Crystal  Case  Theory  Remark  Ferroelectric switching barrier [meV per formula unit]
polar o-phase (Pca21) Hf₀.₅Zr₀.₅O₂ containing uncompensated O vacancies at a site concentration of 3.12%  ε = +2% (biaxial), (111) film, Hf₁₆Zr₁₆O₆₂ SQS supercell, uniform P reversal, spacer and polar layers trading places  HSE06 on r2SCAN+rVV10 geometries  not checked against measurements; may be too low, as this method's own top may lie elsewhere; another path to the same state is lower  56.1